{"formula": "Ca3Mg3In8", "sg": "C2/m", "case": "neutral Mg vacancy (next to 4 In and 4 Mg), 28-atom cell", "xc": "DFT (r2SCAN)", "average outward displacement of the defect's nearest neighbors [angstrom]": -0.161, "largest atomic shift in the host crystal [angstrom]": 0.307}
{"formula": "CsGdZnTe3", "sg": "Cmcm", "case": "neutral Gd vacancy, 36-atom cell", "xc": "DFT-PBEsol", "average outward displacement of the defect's nearest neighbors [angstrom]": -0.022, "largest atomic shift in the host crystal [angstrom]": 0.100}
{"formula": "orthorhombic V11Mo intermetallic", "sg": "Immm", "case": "neutral vanadium vacancy (Vac_V) (site 4 of 5), supercell of 24 atoms", "xc": "DFT (r2SCAN)", "average outward displacement of the defect's nearest neighbors [angstrom]": -0.145, "largest atomic shift in the host crystal [angstrom]": 0.168}
{"formula": "monoclinic KCr3S5 (potassium chromium sulfide)", "sg": "C2/m", "case": "neutral Cr vacancy (V_Cr) (site 4 of 4), supercell of 36 atoms", "xc": "DFT (r2SCAN)", "remark": "not the ground state", "average outward displacement of the defect's nearest neighbors [angstrom]": 0.112, "largest atomic shift in the host crystal [angstrom]": 0.274}
{"formula": "orthorhombic Pb5S2Se3", "sg": "Immm", "case": "neutral Se vacancy (V_Se) (site 1 of 2), supercell of 30 atoms", "xc": "DFT (r2SCAN)", "average outward displacement of the defect's nearest neighbors [angstrom]": -0.103, "largest atomic shift in the host crystal [angstrom]": 0.212}
{"formula": "monoclinic SrZnC2N4", "sg": "P21/m", "case": "neutral antisite C on the Zn sublattice (C_Zn), supercell of 32 atoms", "xc": "DFT (r2SCAN)", "average outward displacement of the defect's nearest neighbors [angstrom]": -0.233, "largest atomic shift in the host crystal [angstrom]": 0.814}
{"formula": "trigonal SrAuSi (strontium gold silicide)", "sg": "P3m1", "case": "neutral Au vacancy (V_Au), supercell of 54 atoms", "xc": "DFT (r2SCAN)", "average outward displacement of the defect's nearest neighbors [angstrom]": 0.129, "largest atomic shift in the host crystal [angstrom]": 0.129}
{"formula": "In2Al3PAs4", "sg": "Imm2", "case": "neutral In vacancy (next to 4 As), 30-atom cell", "xc": "DFT (r2SCAN)", "average outward displacement of the defect's nearest neighbors [angstrom]": -0.231, "largest atomic shift in the host crystal [angstrom]": 0.260}
{"formula": "rhombohedral ScCrS3 (scandium chromium sulfide)", "sg": "R-3", "case": "neutral antisite Sc on the Cr sublattice (Sc_Cr), supercell of 30 atoms", "xc": "hybrid DFT (HSE06)", "average outward displacement of the defect's nearest neighbors [angstrom]": 0.112, "largest atomic shift in the host crystal [angstrom]": 0.122}
{"formula": "tetragonal ZrMnFeP2 (zirconium manganese iron phosphide)", "sg": "I-4m2", "case": "neutral Mn vacancy (V_Mn), supercell of 25 atoms", "xc": "DFT-PBEsol", "average outward displacement of the defect's nearest neighbors [angstrom]": -0.117, "largest atomic shift in the host crystal [angstrom]": 0.117}
{"formula": "Pb8STe7", "sg": "P-1", "case": "neutral Te-on-Pb antisite (site 4 of 4), 32-atom cell", "xc": "hybrid DFT (HSE06)", "average outward displacement of the defect's nearest neighbors [angstrom]": 0.069, "largest atomic shift in the host crystal [angstrom]": 0.530}
{"formula": "HfCo2Ga", "sg": "Fm-3m", "case": "neutral Co-on-Hf antisite, 32-atom cell", "xc": "DFT (r2SCAN)", "average outward displacement of the defect's nearest neighbors [angstrom]": -0.126, "largest atomic shift in the host crystal [angstrom]": 0.126}
{"formula": "Y3CoAlS7", "sg": "P63", "case": "neutral Y vacancy, 24-atom cell", "xc": "DFT-PBEsol", "average outward displacement of the defect's nearest neighbors [angstrom]": 0.053, "largest atomic shift in the host crystal [angstrom]": 0.328}
{"formula": "monoclinic HfZr2NbZn8 intermetallic", "sg": "Cm", "case": "neutral Zn vacancy (V_Zn) (site 3 of 4), supercell of 36 atoms", "xc": "DFT (r2SCAN)", "average outward displacement of the defect's nearest neighbors [angstrom]": -0.067, "largest atomic shift in the host crystal [angstrom]": 0.105}
{"formula": "monoclinic Y4PtGa3 intermetallic", "sg": "Cm", "case": "neutral antisite Pt on the Y sublattice (Pt_Y) (next to 5 Ga and 2 Pt), supercell of 32 atoms", "xc": "DFT (r2SCAN)", "average outward displacement of the defect's nearest neighbors [angstrom]": -0.233, "largest atomic shift in the host crystal [angstrom]": 1.249}
{"formula": "orthorhombic TaTi3C4 (tantalum titanium carbide)", "sg": "Cmmm", "case": "neutral C vacancy (V_C) (next to 1 Ta and 5 Ti), supercell of 48 atoms", "xc": "DFT (r2SCAN)", "average outward displacement of the defect's nearest neighbors [angstrom]": 0.114, "largest atomic shift in the host crystal [angstrom]": 0.122}
{"formula": "tetragonal Ti4Mo3Al9 intermetallic", "sg": "P4/mmm", "case": "neutral Ti vacancy (V_Ti) (site 2 of 3), supercell of 32 atoms", "xc": "DFT (r2SCAN)", "average outward displacement of the defect's nearest neighbors [angstrom]": -0.030, "largest atomic shift in the host crystal [angstrom]": 0.043}
{"formula": "rhombohedral PtNi3GeSi3", "sg": "R3", "case": "neutral Pt vacancy (V_Pt), supercell of 32 atoms", "xc": "DFT (r2SCAN)", "average outward displacement of the defect's nearest neighbors [angstrom]": -0.123, "largest atomic shift in the host crystal [angstrom]": 0.317}
{"formula": "trigonal Sr6SiSn2", "sg": "P31m", "case": "neutral Sn vacancy (V_Sn), supercell of 27 atoms", "xc": "DFT (r2SCAN)", "average outward displacement of the defect's nearest neighbors [angstrom]": 0.065, "largest atomic shift in the host crystal [angstrom]": 0.371}
{"formula": "tetragonal Ni3AgAl4 intermetallic", "sg": "P4/mmm", "case": "neutral antisite Al on the Ag sublattice (Al_Ag), supercell of 32 atoms", "xc": "DFT (r2SCAN)", "average outward displacement of the defect's nearest neighbors [angstrom]": 0.004, "largest atomic shift in the host crystal [angstrom]": 0.013}
{"formula": "SrNiO3", "sg": "Pm-3m", "case": "neutral Sr vacancy, 40-atom cell", "xc": "DFT (r2SCAN)", "average outward displacement of the defect's nearest neighbors [angstrom]": 0.140, "largest atomic shift in the host crystal [angstrom]": 0.140}
{"formula": "tetragonal La2Pt2Au intermetallic", "sg": "P4/mbm", "case": "neutral La vacancy (V_La), supercell of 30 atoms", "xc": "DFT (r2SCAN)", "average outward displacement of the defect's nearest neighbors [angstrom]": -0.069, "largest atomic shift in the host crystal [angstrom]": 0.148}
{"formula": "orthorhombic YRh2NiSi2 (yttrium rhodium nickel silicide)", "sg": "Imma", "case": "neutral antisite Rh on the Si sublattice (Rh_Si), supercell of 36 atoms", "xc": "DFT (r2SCAN)", "average outward displacement of the defect's nearest neighbors [angstrom]": 0.153, "largest atomic shift in the host crystal [angstrom]": 0.396}
{"formula": "trigonal LaSc3Al8 intermetallic", "sg": "P3m1", "case": "neutral Al vacancy (V_Al) (next to 6 Al, 2 La and 4 Sc), supercell of 36 atoms", "xc": "DFT (r2SCAN)", "average outward displacement of the defect's nearest neighbors [angstrom]": -0.005, "largest atomic shift in the host crystal [angstrom]": 0.134}